Computed values

β-Ga2O3 (space group C2/m), missing Ga atom, 4-fold O-coordinated Ga site, mean distance 1.84 Å, total magnetic moment 1 μB for q = 0 and 2 μB for q = -1, metastable configuration for q = 0 / HSE (remark: one charge is never the lowest (negative U); may be a broken-symmetry spin state) / mass-weighted displacement ΔQ between the charge states (0/-1) 2.61 amu^½ Å / largest displacement of an atom between the charge states (0/-1) 0.23 Å
diamond cubic Si (space group Fd-3m), Pt on Si's site next to Zn on Si's site, net spin 0 μB at charge 0 and 1 μB at charge -1 / r²SCAN / mass-weighted displacement ΔQ between the charge states (0/-1) 2.74 amu^½ Å / largest displacement of an atom between the charge states (0/-1) 0.16 Å
quartz (SiO2) (space group P3_221), Si-site Sc, total magnetic moment 1 μB for q = 0 and 0 μB for q = -1 / HSE / mass-weighted displacement ΔQ between the charge states (0/-1) 2.62 amu^½ Å / largest displacement of an atom between the charge states (0/-1) 0.20 Å
monoclinic HfO2 (space group P2_1/c), Hf-site Na, M_tot = 1 μ_B at q = 0, M_tot = 0 μ_B at q = -1, metastable state at q = -1 / HISS / mass-weighted displacement ΔQ between the charge states (0/-1) 5.30 amu^½ Å / largest displacement of an atom between the charge states (0/-1) 0.73 Å
4H-SiC, interstitial Si, total magnetic moment 1 μB for q = +3 and 0 μB for q = +2 / DD-r2SCAN (remark: one charge is never the lowest (negative U)) / mass-weighted displacement ΔQ between the charge states (+3/+2) 0.70 amu^½ Å / largest displacement of an atom between the charge states (+3/+2) 0.06 Å
InGaZnO4 (space group P2/m), Ga-site Tc, ordered cation arrangement, net magnetization 1 μB (q = +3), 2 μB (q = +2) / HISS / mass-weighted displacement ΔQ between the charge states (+3/+2) 2.38 amu^½ Å / largest displacement of an atom between the charge states (+3/+2) 0.12 Å
zincblende Si0.5Ge0.5 (space group F-43m), interstitial Ge, ordered-alloy cell, N↑ − N↓ equivalent to 0 μB with defect charge +2 and 1 μB with defect charge +1 / HSE (remark: one charge is never the lowest (negative U)) / mass-weighted displacement ΔQ between the charge states (+2/+1) 1.77 amu^½ Å / largest displacement of an atom between the charge states (+2/+1) 0.08 Å
β-Si3N4, pair made of a missing N atom and Si-site Ge, 3-fold Si-coordinated N site, mean distance 1.74 Å, total magnetic moment 1 μB for q = -2 and 0 μB for q = -3, metastable configuration for q = -3 / DD-r2SCAN / mass-weighted displacement ΔQ between the charge states (-2/-3) 2.41 amu^½ Å / largest displacement of an atom between the charge states (-2/-3) 0.23 Å
V_O near the Si4O5N2/Si(001) interface, a-Si4O5N2 side, 2.8 Å from interface 1, site with 2 Si nearest neighbors / HSE (remark: one site in one model; one charge is only metastable; includes a wider rearrangement of the stack; not converged with the cell's size; this method missed its lab check; includes rebonding) / mass-weighted displacement ΔQ between the charge states (+1/0) 12.1 amu^½ Å
interstitial H near the SiO2/Si0.5Ge0.5(001) interface, with the Si0.5Ge0.5 strained to Si, 2.1 Å deep in Si0.5Ge0.5 from interface 1, bonded to 2 Si in the +1 charge state and to 1 Si in the -1 state / HSE (remark: one site in one model; its depth differs with its charge; this method missed its lab check; includes rebonding) / mass-weighted displacement ΔQ between the charge states (+1/-1) 16.4 amu^½ Å
hexagonal La2O3 (space group P-3m1), missing O atom, O site with 6 La ligands, mean bond length 2.73 Å, net spin moment 0 μB when the charge is 0 and 1 μB when it is -1 / HISS (remark: one charge is never the lowest (negative U)) / mass-weighted displacement ΔQ between the charge states (0/-1) 2.68 amu^½ Å / largest displacement of an atom between the charge states (0/-1) 0.10 Å
H interstitial near the interface of pseudomorphic Al0.25Ga0.75N with GaN(0001), 5.0 Å into the Al0.25Ga0.75N from interface 1, the Ga face, (0001), of GaN against Al0.25Ga0.75N, bonded to 1 Ga + 1 N at charge +1, bonded to 1 Al + 2 Ga at charge -1 / HSE (remark: one site in one model; this method missed its lab check; includes rebonding) / mass-weighted displacement ΔQ between the charge states (+1/-1) 7.6 amu^½ Å